DFT results

CBr2OS (space group #14) / rVV10 / density ρ 3.113 g/cm³ / mean nearest-neighbour (NN) spacing 1.680 Å / cell parameter a 6.038 Å / unit-cell parameter c 7.355 Å / β angle of the conventional unit cell 97.36 degrees / mean radius of the first coordination shell around the bromine site 2.140 Å
NbRuCo4 (space group #216) / MACE-MPA-0 (machine-learned potential) / lowest Γ-point phonon frequency excluding acoustic modes (imaginary reported as negative) 91.12 cm⁻¹
Hf4Si2CN (space group #164) / MS1 / N(E) within ~0.2 eV of E_F 0.313 states/eV per atom
Nb5Si3 (space group #140), uniaxial [100] strain of +1.5% / PET-OMAD-S (machine-learned potential) / energy relative to the unstrained structure 3.015 meV per atom / uniaxial tensile stress (negative in compression) 4.046 GPa
Rb2Al2PbSn (space group #99), applied [110]–[001] shear of +2.25% / vdW-DF-C09 (remark: doubtful) / N(E) within ~0.2 eV of E_F 0.184 states/eV per atom
Ti2Au3 (space group #63) / PET-OMat-S (machine-learned potential) / lowest Γ-point phonon frequency excluding acoustic modes (imaginary reported as negative) 53.87 cm⁻¹
Au2InAsSe4 (space group #82) / PET-OMat-S (machine-learned potential) / cell volume per atom 28 Å³/atom
FeAg12In3 (space group P4/mmm) / MACE-MPA-0 (machine-learned potential) / Hill-averaged shear modulus G_H 20.46 GPa / Young's modulus (Voigt–Reuss–Hill average) 56.34 GPa / elastic modulus C11 91.14 GPa / elastic modulus C12 66.54 GPa / elastic modulus C13 70.49 GPa / elastic modulus C33 89.61 GPa
BaCo2Ge (space group #194), at 1.5 GPa / LDA (remark: doubtful) / magnetocrystalline anisotropy energy (MAE, easy axis positive) -0.049 meV per atom / MAE per unit volume (positive for easy-axis anisotropy) -0.412 MJ/m³ / local orbital moment on the most magnetic species 0.020 Bohr magnetons
Al3Se2S (space group P3m1) / PET-OMat-S+D3(BJ) (machine-learned potential) / compression modulus 31 GPa
ordered Cs0.25Rb0.25K0.5SrBi (space group #107), +0.8% (001) biaxial strain / HSE06 / average electron effective mass 0.17 m_0
ZrRhAl5 (space group #123) / SevenNet-l3i5 (machine-learned potential) / E_form -0.6 eV atom⁻¹
Ag2HgSnSTe3 (space group #9) / LDA (remark: doubtful: it includes the strain energy of another functional's geometry) / E_form -0.1 eV atom⁻¹
Ta3MoC4 (space group #221) / optB88-vdW / N(E) within ~0.2 eV of E_F 0.421 states/eV per atom
Y3Co3In (space group Cmcm) / PBEsol (remark: doubtful: two programs disagree under PBEsol) / magnetization M 0.1 μB per atom
Fe7Si2O12 (space group C2/c) / PBEsol / lowest Γ-point phonon frequency excluding acoustic modes (imaginary reported as negative) -38.28 cm⁻¹